Simulation summary

Within r2SCAN, Sr2CuF8 (C2/m) (on the lattice of Ca2CuF8) is found to have a maximum local spin moment of 0.602 Bohr magnetons. CoAu6Al (P4/mmm) was studied in r2SCAN (remark: not the ground state), where its maximum local spin moment equals 2.032 Bohr magnetons. In the lab, MnO (Fm-3m) at ambient pressure shows an ordered moment of 5 μB (for Mn, neutron diffraction). MnO (Cm) (at 2 GPa) was studied in r2SCAN, where its maximum local spin moment equals 4.321 Bohr magnetons. Within AM05, MnAl2TiO6 (R3) (-0.5% biaxial strain in the (0001) plane) (remark: not the ground state) is found to have a maximum local spin moment of 4.428 Bohr magnetons. Within rev-vdW-DF2, Mg2MnCl6 (C2/m) (spins ferromagnetic) is found to have a maximum local spin moment of 4.424 Bohr magnetons. Within HSE12s, LaCrCl2F4 (I4/mmm) (+2% biaxial strain in the (001) plane, other dimensions held) is found to have a maximum local spin moment of 2.905 Bohr magnetons. Ti3Se4 (C2/m) (+2.4% shear strain between [010] and [001]) was studied in r2SCAN-L (remark: doubtful), where its maximum local spin moment equals 0.552 Bohr magnetons. Within HSE06, KTlInTiCl6 (R3) (+2% biaxial strain in the (11-20) plane, other dimensions held) is found to have a maximum local spin moment of 0.880 Bohr magnetons, a ΔE vs. the undeformed cell of 1.428 meV per atom and an average in-plane stress (σxx + σyy)/2 (tensile > 0) of 0.562 GPa. MnB (Cmcm) (+0.8% biaxial strain in the (010) plane) was studied in LDA (remark: doubtful: the pseudopotential, basis or grid may have caused an error), where its maximum local spin moment equals 1.908 Bohr magnetons. VMo2TaSe8 (P3m1) (+1.5% uniaxial strain along [11-20], other dimensions held) was studied in HSE06, where its maximum local spin moment equals 1.325 Bohr magnetons. MnAgIn2Te4 (I-42m) (+3% biaxial strain in the (001) plane) was studied in HSEsol, where its maximum local spin moment equals 4.421 Bohr magnetons. CdFeC2O6 (R-3) (spins ferromagnetic) was studied in HLE16, where its maximum local spin moment equals 3.682 Bohr magnetons. Within PBEsol, Cs2NaMnH6 (P-3m1) (spins 120° spiral) is found to have a maximum local spin moment of 2.075 Bohr magnetons and an energy difference ΔE with respect to the FM-initialised solution of -0.778 meV per Mn atom. Within PBEsol, InCrFCl2 (P4/mmm) (spins up-up-down) is found to have a maximum local spin moment of 3.623 Bohr magnetons, a total energy with respect to the solution started from parallel spins of 0.688 meV per Cr atom, a mean density of states in a window of roughly ±0.4 eV centred on EF of 0.174 states/eV per atom and a DOS spin polarization near EF of 36.20 %. MnPdPtO6 (P312) was studied in rev-vdW-DF2, where its maximum local spin moment equals 2.742 Bohr magnetons. Within HSE06, MnZn3Te4 (R3m) (spins 120° spiral) is found to have a maximum local spin moment of 4.423 Bohr magnetons.